Calculated properties

Within HSE, NiV₂S₄(0 1 0) surface (C2/m) (6.3 Å thick film) is found to have a density of states within about 0.2 eV of the Fermi energy of 0.317 states/eV per atom.
Nb₂CrFe₃(10-10) surface (P6₃/mmc) (12.5 Å thick film) was studied in BEEF-vdW (remark: doubtful), where its density of states within about 0.2 eV of the Fermi energy equals 1.450 states/eV per atom, its spin polarization P close to the Fermi level equals -11.37 % and its maximum spin magnetic moment on a single atom equals 2.000 μB.
Within BEEF-vdW, the (1 1 1) face of K₂IrBr₆ (potassium hexabromoiridate(IV)) (Fm-3m) (11.7 Å thick film) is found to have a density of states within about 0.2 eV of the Fermi energy of 1.037 states/eV per atom.
Within vdW-DF-cx, Mg₃WN₃(0 0 1) surface (Cmcm) (11.1 Å thick film) is found to have a density of states within about 0.2 eV of the Fermi energy of 0.187 states/eV per atom.
Within r²SCAN, SnSi3CGe3 (R3m) is found to have a density of states within about 0.2 eV of the Fermi energy of 0.025 states/eV per atom.
The (11-20) surface of PdWP2 (P63/mmc) (8.5 Å film) was studied in vdW-DF3-opt2, where its density of states within about 0.2 eV of the Fermi energy equals 0.486 states/eV per atom.
The (11-20) surface of ScPt4Al3 (R-3m) (8.6 Å film) was studied in HSE, where its density of states within about 0.2 eV of the Fermi energy equals 0.330 states/eV per atom.
Within GGA-PBEsol, Sc₂ZrN₃ (Immm) is found to have a density of states within about 0.2 eV of the Fermi energy of 0.185 states/eV per atom, a modulus of rigidity (Hill average) of 176.6 GPa, a Hill-averaged Young's modulus of 423.1 GPa, a Poisson's ratio (Hill) of 0.198, a polycrystalline longitudinal elastic wave velocity vl of 9.274 km s⁻¹ and a transverse wave speed cT in a polycrystalline solid of 5.693 km s⁻¹.
TaRh₂(0 0 1) surface (I4₁/amd) (12.0 Å thick film) was studied in r²SCAN, where its density of states within about 0.2 eV of the Fermi energy equals 0.531 states/eV per atom.
BaY₃Ru (Pmma) was studied in r²SCAN, where its density of states within about 0.2 eV of the Fermi energy equals 0.862 states/eV per atom.
Within BEEF-vdW, SrLa4Te5 (I4/mmm) is found to have a density of states within about 0.2 eV of the Fermi energy of 0.752 states/eV per atom.
The (110) surface of MgRuGa (I4mm) (6.7 Å film) was studied in MS1, where its density of states within about 0.2 eV of the Fermi energy equals 0.555 states/eV per atom.